With Boltzmann equation in r2SCAN, we obtain for RbInBr2F2 in P4/mmm (temperature: 300) an average lattice thermal conductivity at room temperature from the Boltzmann transport equation with r2SCAN of 1.47 W/m-K.

With rev-vdW-DF2, we obtain for Bi2InPSe3 in P3m1 an enthalpy of formation of -0.3 eV per atom.

Calculations on CaNiGa2 in Cmcm with GGA-PBEsol yield an enthalpy of formation of -0.5 eV per atom.

With r2SCAN+rVV10, we obtain for CsAu2Bi in P4/nmm a DOS effective mass of electrons m_de of 0.21 m₀, a smallest principal value of the conduction-band effective mass tensor of 0.14 m₀, an electron effective mass in the heaviest direction of 0.50 m₀, an interband spacing to the next-higher band at the electron band edge of 0.40 eV, a valence-band DOS effective mass of 1.91 m₀ and a hole effective mass in the lightest direction of 0.41 m₀.

With r2SCAN+U, we obtain for LiCo2O4 in P2/m a mass density of 4.83 g cm⁻³ and an energy relative to competing phases of 48 meV/atom.

With r2SCAN+rVV10, we obtain for Na2LiGa3I12 in I-4 a dn_avg/dP of 111.83 10⁻³ per GPa, a maximum M_2 (longitudinal acoustic mode) of 292.5 10⁻¹⁵ s³/kg and a Brillouin figure (n⁷p²/ρv)_max of 1325.2 10⁻⁹ m² s/kg.

With r2SCAN+rVV10, we obtain for KAgF4 in I4/mcm a net magnetization of 0.0 Bohr magnetons per atom.

With a fit to the RPA's screening (on r2SCAN's bands), we obtain for Ca2SeS in R-3m a screening parameter of 1.26 Å⁻¹.

Calculations on Na2MgNi3O8 in R-3m with r2SCAN+U yield a computed smallest valence-to-conduction band separation at the same k-point of 1.86 eV.

Calculations on Ca(SCN)2 in C2/c with r2SCAN+rVV10 yield a lowest optical phonon frequency ω_opt(Γ) of 81 cm⁻¹ and a wavenumber of the highest vibrational mode at the Brillouin zone center with TO–LO splitting of 2127 cm⁻¹.

Calculations on ZrTaTe6 in P-1 with r2SCAN+rVV10 yield a net magnetization of 0.0 Bohr magnetons per atom.

With r²SCAN, we obtain for Sr3Ga2N4 in Pnna a static dielectric constant ε_0 of 22.